Calculated properties

compound & system & functional & remark & q (E$_{VBM}$ ≤ E$_F$ ≤ E$_{CBM}$, Al$_{0.25}$Ga$_{0.75}$N) [e] \\
\hline
Si dangling bond with N_3 back-bonding and an added F, near the Si$_3$N$_4$/Al$_{0.25}$Ga$_{0.75}$N interface on the polar faces & interface 2 between Al$_{0.25}$Ga$_{0.75}$N (N face, (000$\bar{1}$)) and amorphous Si$_3$N$_4$, 5.1 Å into the Si$_3$N$_4$ & HISS & one site in one model; shallow levels aren't counted; a lower structure may be missing & 0.00 \\